Calculated properties

Na₃Gd(CO₃)₃ (Ama2)
functional: r²SCAN and HSE06
remark: signs depend on the cell's orientation
piezoelectric coefficient d15: -3.2 pC/N
piezoelectric coefficient d24: -6.2 pC/N
piezoelectric coefficient d31: -1.6 pC/N
piezoelectric coefficient d32: -2.4 pC/N
piezoelectric coefficient d33: 3.5 pC/N

CuGaSiSe₄ (I4̄)
functional: r2SCAN
remark: signs depend on the cell's orientation
piezoelectric coefficient d14: 0.5 pC/N
piezoelectric coefficient d15: 0.5 pC/N
piezoelectric coefficient d31: 1.4 pC/N
piezoelectric coefficient d36: 3.4 pC/N

SrSi₇N₁₀ (Pc)
functional: r2SCAN
remark: signs depend on the cell's orientation
piezoelectric coefficient d31: 1.6 pC/N
piezoelectric coefficient d32: 0.9 pC/N
piezoelectric coefficient d33: 1.8 pC/N
piezoelectric coefficient d35: 4.1 pC/N

ZrNbO₄ (I4₁md)
functional: PBEsol+U
remark: signs depend on the cell's orientation
piezoelectric coefficient d15: 2.4 pC/N
piezoelectric coefficient d31: 0.7 pC/N
piezoelectric coefficient d33: -0.8 pC/N

In3AlAs4 (P-43m)
functional: r²SCAN+rVV10 and r²SCAN
remark: signs depend on the cell's orientation
piezoelectric coefficient d14: -1.1 pC/N

ZnMnIn4S8 (Cm)
functional: r²SCAN+rVV10 and PBEsol+U
remark: signs depend on the cell's orientation
piezoelectric coefficient d11: -7.8 pC/N
piezoelectric coefficient d12: 0.4 pC/N
piezoelectric coefficient d13: 0.4 pC/N
piezoelectric coefficient d15: -1.0 pC/N
piezoelectric coefficient d24: -1.7 pC/N
piezoelectric coefficient d26: 1.3 pC/N

ScNbO₄ (Pnc2)
functional: r2SCAN
remark: signs depend on the cell's orientation
piezoelectric coefficient d15: 5.1 pC/N
piezoelectric coefficient d24: 35.8 pC/N
piezoelectric coefficient d31: -0.1 pC/N
piezoelectric coefficient d32: 0.9 pC/N
piezoelectric coefficient d33: 5.1 pC/N

YBi₂MnO₆ (P1)
functional: r²SCAN+U and HSE06
remark: signs depend on the cell's orientation
piezoelectric coefficient d11: 1.2 pC/N
piezoelectric coefficient d12: -28.9 pC/N
piezoelectric coefficient d13: 3.9 pC/N
piezoelectric coefficient d14: 0.2 pC/N
piezoelectric coefficient d15: -22.0 pC/N
piezoelectric coefficient d16: 24.5 pC/N